Simulation summary

1. KBi2Po2 [R-3m]: r²SCAN+rVV10 energy of formation -0.2 eV per atom
2. CsIO3 [R3m]: DFT (r2SCAN) change of the mean refractive index with pressure 42.60 10⁻³ per GPa, largest stress-optic coefficient 50.07 per TPa, largest acousto-optic figure of merit for longitudinal sound 76.24 10⁻¹⁵ s³/kg, largest Brillouin figure n⁷p²/ρv 755.1 10⁻⁹ m² s/kg
3. Na2UTe2O10 [C2/m]: DFT (r2SCAN) density 5.55 g/cm³, energy above competing phases 28 meV/atom, cohesive energy 4.57 eV/atom
4. K2SO4 [Pnma]: hybrid DFT (HSE06) theoretical band gap 7.4 eV
5. LiBaIrH6 [P3m1]: DFT-PBEsol density 5.47 g/cm³
6. Na4SrP2 [R-3m]: r²SCAN+rVV10 with independent particles and r²SCAN+rVV10's gap electronic permittivity by independent particles 7.05, spread of the onset of absorption between polarisations 0.09 eV
7. tetragonal SnO: r²SCAN with independent particles and optB86b-vdW's gap, where absorption reaches 1 per μm (remark: by direct transitions alone, 1.88 eV above the indirect gap) photon energy at which absorption reaches 1 per μm 2.03 eV
8. LiCdBSe3 [P21]: hybrid DFT (HSE06) theoretical least direct gap 3.18 eV
9. AcTe [P63/mmc]: DFT (r2SCAN) volume 38 Å³ per atom
10. Tl2Hg(SeO3)2 [R-3m]: DFT (r2SCAN) net moment 0.0 μB per atom
11. Sr2Ge2Bi [Cmmm]: r²SCAN+rVV10 energy of formation -0.7 eV per atom
12. KGe2H [P3m1]: the Wannier-Mott model (on r²SCAN's masses and permittivity) radius of the exciton by the Wannier-Mott model 83.4 Å, binding energy of the exciton by the Wannier-Mott model 0.010 eV